Calculated properties

- BaHo8Cu8Pb7 (Fmm2), treated as non-magnetic: DFT (r2SCAN) mass per unit volume 10.40 g/cm3, electronic DOS g(EF) 0.444 per eV per atom
- Fe2Be (I4/mcm): DFT (r2SCAN) shear modulus μ 116 GPa, Young's modulus 278 GPa
- RbCdGe (P21/c): DFT (r2SCAN) mass per unit volume 4.94 g/cm3, energy relative to competing phases 127 meV atom⁻¹, cohesive energy of the solid 1.98 eV/atom, electronic DOS g(EF) 0.06 per eV per atom
- RbNdW2O8 (C2/c): DFT (r2SCAN) incompressibility 96 GPa